Computed values

Pd2B in Pnnm, -3.6% equibiaxial strain in (100), other strain components zero by HSE06 => density of states within about 0.2 eV of the Fermi level 0.187 states/eV per atom, energy relative to the unstrained cell 44.78 meV/atom, mean in-plane stress, positive in tension -17.51 GPa
Zn2Cu in P4/nmm, -2.4% (001) biaxial strain by TPSS => density of states within about 0.2 eV of the Fermi level 0.219 states/eV per atom